Simulation summary

Calculations on a surface Ru atom (bonded to 9 Ru, and to N of the adsorbate; level with the adsorbate-free surface's top heavy atom) beside intact adsorbed aniline on pristine ruthenium (0001) substrate (adsorbate coverage of 0.99 per nm²) with r²SCAN+rVV10 yield a shortest bond length Ru-Ru of 2.58 Å, a longest bond length Ru-Ru of 2.74 Å and a bond length Ru-N (to the adsorbate) of 2.21 Å.